First-principles data

## WNiSi2 (space group #8)
DFT (PBEsol) results
remark: without LO-TO splitting
highest phonon wavenumber at q = 0 (without LO–TO splitting): 441 cm-1

## Hf3ZrTi2N6 (space group #187)
DFT (PBEsol) results
remark: without LO-TO splitting
highest phonon wavenumber at q = 0 (without LO–TO splitting): 674 cm-1